DFT results

When F₂O₄SbTa (P1̄) is calculated with DFT (r2SCAN), the B0 is 42 GPa.
We ran HSE06, as a correction to r2SCAN+rVV10 on the (010) surface of monoclinic Cu₂S₃Si and found that its ionization energy of the lowest-energy surface (HSE06) is 5.98 eV and its electron affinity (EA) from the HSE06 hybrid functional is 3.47 eV.
When FeIn₁₅P₁₆ (I4̄3m) is calculated with r2SCAN+rVV10, the volume per atom is 25.1 Å^3/atom.
When 2H-AgAlO₂ is calculated with r2SCAN, without spin-orbit coupling, averaged at 300 K, over all directions, the avg. mh* is 2.61 m0.
We ran HISS on ordered Cs₀.₅K₀.₅Si (I4₁/acd) and found that its calculated HISS band gap is 1.94 eV and its calculated HISS minimum direct gap minus fundamental gap is 0.18 eV.
When Ga₂MgTe₄ (R3̄m) is calculated with r2SCAN+rVV10, the ρ is 5.24 g cm⁻³, the energy relative to competing phases is 24 meV per atom and the cohesive energy of the solid is 3.10 eV per atom.
We ran r2SCAN+rVV10 on copper in an interstitial position in GeHgLi₂Te₄ (I4̄2m) and found that its ΔM_tot of the cell on adding one Cu atom is 0.00 μ_B.
When MgP₂Rb₂S₆ (Pnnm) is calculated with r2SCAN+rVV10, the volume per atom is 25.6 Å^3/atom.